Simulation summary

When YHCl$_2$ (P6$_3$/mmc, no. 194) is calculated with r²SCAN+rVV10, the nearest neighbours (Y–H) is 2.15 Å and the nearest neighbours (Y–Cl) is 2.78 Å.

We ran r2SCAN on La3Mn4Sn4 (Immm) and found that its volume is 24.8 Å³/atom.

We ran r2SCAN on Sc3IrPd2 (P4/mmm) and found that its wavelength (dip in reflectance) is 410 nm and its reflectance (dip in reflectance) is 25 %.

We ran r2SCAN on WMoNi$_6$ (Pmm2, no. 25) and found that its volume is 11.6 Å³/atom.

We ran r²SCAN+rVV10 on Sb$_2$Si$_3$O$_9$ (P6$_3$/m, no. 176) and found that its electrons per atom (filled shells, O 2p) is 5.1 and its band centre from the valence band top (filled shells, O 2p) is -3.61 eV.

We ran r2SCAN on La$_2$CoInSn (P4/mmm, no. 123) and found that its mean Bader charge (La) is 1.23 e, its mean Bader charge (Co) is -0.95 e, its mean Bader charge (In) is -0.09 e and its mean Bader charge (Sn) is -1.42 e.

When Sr$_4$VMoO$_8$ (C2/m, no. 12) is calculated with r²SCAN+U, the elastic constant (C11) is 230 GPa, the elastic constant (C12) is 78.4 GPa, the elastic constant (C13) is 94.2 GPa, the elastic constant (C22) is 249 GPa, the elastic constant (C23) is 77.6 GPa and the elastic constant (C33) is 230 GPa.

We ran r²SCAN+rVV10 on Sr$_4$Pt$_2$Bi$_5$ (P2/m, no. 10) and found that its nearest neighbours (Pt–Pt) is 2.68 Å, its nearest neighbours (Pt–Bi) is 2.73 Å, its nearest neighbours (Bi–Bi) is 3.15 Å and its nearest neighbours (Sr–Pt) is 3.28 Å.

We ran r²SCAN+rVV10 on SmErS2Br2 (Pmm2) and found that its nearest neighbours (Er–S) is 2.71 Å, its nearest neighbours (Sm–S) is 2.74 Å, its nearest neighbours (Er–Br) is 2.79 Å and its nearest neighbours (Sm–Br) is 2.86 Å.

We ran r²SCAN+rVV10 on Si$_3$CCl$_8$ (P$\bar{1}$, no. 2) and found that its electrons per atom (filled shells, Si 3p) is 2.0, its electrons per atom (filled shells, C 2p) is 3.8, its band centre from the valence band top (filled shells, C 2p) is -2.82 eV, its electrons per atom (filled shells, Cl 3p) is 5.3 and its band centre from the valence band top (filled shells, Cl 3p) is -1.76 eV.

We ran r²SCAN+U on Mn2Te3O8 (C2/c) and found that its mean Bader charge (Mn) is 1.58 e, its mean Bader charge (Te) is 2.35 e and its mean Bader charge (O) is -1.28 e.

When Nd$_3$MnGaS$_7$ (P6$_3$, no. 173) is calculated with r2SCAN, the mean electron effective mass is 2.70 m_e.